Computed values

Within DFT-PBE, HgTe (mercuric telluride) (No. 154) is found to have a lattice parameter c of 10.40 Å, a calculated density of 8.240 g/cm³, a ⟨d_NN⟩ of 2.752 Å and a closest atom–atom distance of 2.752 Å. When HgTe (coloradoite, F-43m) is measured, the density is 8.07 g/cm³ (natural mineral).
Within optB88-vdW, Pb₅Sb (No. 155) is found to have a density of states within about 0.4 eV of the Fermi energy of 0.538 states/eV per atom.